We ran HSE06 on BaCrO₄ (I4₁/a) (at 2.5 GPa) and found that its change in volume is -3.580 %.
We ran BEEF-vdW on RuGeO₄ (Cmmm) and found that its formation energy is -1.23 eV/atom.